crystal & space group & system & theory & remark & ionisation energy [eV] \\
\hline
CdHg2Zn2S5 & R3m & (11-20) surface, 4.0 Å film & PBEsol+D3(BJ) & - & 5.90 \\
Na₂FrP (100) & Pmmn & 5.0 Å slab & HSE06 hybrid DFT & - & 2.43 \\
BiMgBaH (112̄0) & P3m1 & 4.8 Å slab & MS-PBEl & - & 3.60 \\
PtSnTiS₆ & R3 & 2D slab, 4L & r2SCAN+D3(BJ) & doubtful: the cells may differ in a second way, such as a distortion that only some of them made, so their differences needn't come from the stated change & 6.61 \\
CaH₂F₄ (010) & Fddd & 7.5 Å slab & DFT (PBEsol) & - & 8.62 \\
BiAgSr (112̄0) & P6₃mc & 7.3 Å slab & HSE06 hybrid DFT & - & 3.99 \\
In₂Te₃ (101̄1) & R3̄c & 6.1 Å slab & rMS-RPBEl & - & 5.24 \\
HgZn4STe4 & R3m & (11-20) surface, 8.5 Å film & HSE06 hybrid DFT & - & 5.75 \\
ZnRh₂Ba (112̄0) & R3m & 4.4 Å slab & HISS+SOC & - & 3.86 \\
MgRb₂CsBr₅ (100) & Immm & 10.5 Å slab & r2SCAN meta-GGA & - & 5.46 \\
CuYSTe (010) & P2₁/c & 11.0 Å slab & HSE06 hybrid DFT & - & 5.62 \\
LuSF (112̄0) & R3̄m & 5.8 Å slab & r2SCAN meta-GGA & - & 5.30 \\
GaCdSbTe (112̄0) & R3m & 8.8 Å slab & HSE12s & - & 5.37 \\
CaZnAs & C2/m & (001) surface, 12.7 Å film & HISS & - & 3.42 \\
AlInS₂ (100) & I4/mcm & 11.7 Å slab & r2SCAN meta-GGA & - & 5.24 \\
SnZrS₃Se & Pmn2₁ & 2D slab, 5L & HISS+SOC & doubtful & 6.86 \\